Calculated properties

Q: What does rev-vdW-DF2 give for decomposition of adsorbed CH₂C(O)CC(C)O to adsorbed CH₂C(C)O and adsorbed CCO on the Mo(110) surface (remark: this method missed its lab check)?
A: The activation barrier from the adsorbed reactant is 0.64 eV.